DFT results

Within ωB97M-V/SMD//B3LYP-D4 with no outer waters, [MoOF5]⁻(aq) (octahedral, S = 0) is found to have a lowest Mo–F Wiberg bond index of 0.44, a largest Mo–F Wiberg bond order of 0.67 and a Mo–oxo Wiberg bond index of 1.90. Within ωB97M-V/SMD//B3LYP-D4 with no outer waters, the [MoF4(H2O)2] species in an aqueous medium (octahedrally coordinated, triplet spin state) (remark: a structure keeps a stray imaginary mode) is found to have a lowest Mo–F Wiberg bond index of 0.63, a largest Mo–F Wiberg bond order of 0.64 and a Mo–O(H2O) WBI of 0.35. Within ωB97M-V/SMD//B3LYP-D4 with no outer waters, the [MoF2(OH)(H2O)3] species in an aqueous medium (quartet state, octahedral geometry) is found to have a lowest Mo–F Wiberg bond index of 0.50, a largest Mo–F Wiberg bond order of 0.51, a Mo–OH Wiberg bond index of 0.62, a smallest Mo–O(water) Wiberg bond index (WBI) of 0.25 and a highest Wiberg bond index (WBI) between Mo and a coordinated water molecule of 0.28. Within ωB97M-V/SMD//B3LYP-D4 with no outer waters, the [MoF3(H2O)3] species in an aqueous medium (quartet state, octahedral geometry) is found to have a lowest Mo–F Wiberg bond index of 0.51, a largest Mo–F Wiberg bond order of 0.52 and a Mo–O(H2O) WBI of 0.28.